[PBE0-D3(BJ)] gaseous Mn(C5Me5)2: energy of the sextet relative to the doublet = 18.2 kJ/mol